Simulation summary

rhombohedral LuNaO₂(101̄0) slab [R3̄m, #166], 4.8 Å thick film; r2SCAN+rVV10; surface energy: 2.2 J/m²